With AM05, we obtain for a (100)-oriented surface of Fe3Pt4Ni2 in C2/m (3.9 Å film) a calculated VBM–CBM gap of 0.00 eV.
Calculations on neutral antisite Ga on the S sublattice in HfGaS in P4/nmm (24-atom cell, from the pure elements) with DFT-PBEsol yield a formation enthalpy of 2.85 eV.